DFT results

compound, space group, case, theory, 300 K lattice-scattering resistivity in the basal plane [uOhm cm], c-axis electron-phonon resistivity at 300 K [uOhm cm], electron-phonon interaction constant lambda, conduction-electron mean free path at 300 K [nm]
tetragonal Ta4ON, "I-4m2, no. 119", same cell size and shape as Ta4CN, PBEsol, 27.90, 36.82, 0.618, 4.833